First-principles data

DFT-PBEsol run on Ta6Mo intermetallic (R-3m), zirconium incorporated on the tantalum sublattice (ZrTa) (next to 3 Mo and 11 Ta), 1 in 24 finished: substitution energy = 0.4 eV
DFT (r2SCAN) run on SrNiGa3 intermetallic (I4mm) finished: formation energy = -0.5 eV per atom
DFT-PBEsol run on Zr6FeCo5 intermetallic (Cmmm) (remark: without LO-TO splitting) finished: highest zone-center phonon = 225 cm⁻¹
MACE-MPA-0 (machine-learned potential) run on Lu4Sc2Zn5Si (Cm) finished: volume = 20 Å³ per atom
optB86b-vdW run on hafnium zirconium tin selenide (Hf2ZrSnSe8) (P2/m), antimony incorporated on the selenium sublattice (SbSe) (site 3 of 4), 1 in 16 (remark: doubtful: it includes the strain energy of another functional's geometry) finished: substitution energy = 1.4 eV
hybrid DFT (HSE06) run on cadmium zinc selenide (Cd5ZnSe6) (P31m), (10-10) surface, 12.8 Å film finished: calculated smallest direct gap = 2.240 eV
HISS run on Ta4W intermetallic, (100)-cut slab, about 7 Å thick ({210} on the underlying cubic axes) finished: work function = 4.2 eV
r2SCAN+SOC run on Pt2Cu13 intermetallic (P-1) (remark: doubtful: it includes the strain energy of another functional's geometry) finished: formation energy = -0.1 eV per atom
DFT (r2SCAN) run on MgHg3S3Se (R3m), neutral magnesium-on-mercury antisite defect (MgHg) (next to 3 S and 1 Se), 32-atom cell, from the pure elements finished: formation energy = -2.7 eV
hybrid DFT (HSE06) run on magnesium rhodium arsenide (Mg4Rh7As6) (Im-3m) finished: density of states within about 0.4 eV of the Fermi level = 0.265 states/eV per atom
hybrid DFT (HSE06) run on ScHf2Rh4Zn intermetallic (R-3m), (10-10) surface, 6.4 Å film finished: work function = 3.6 eV
DFT (r2SCAN) run on Ga4Al2PAs5 (R3), neutral Ga-on-P antisite, 48-atom cell (remark: doubtful: the moment doesn't fit the electron count, so bands are partly filled on this k-mesh) finished: net spin moment of the cell = 1.5 μB, largest spin moment on one atom = 0.172 μB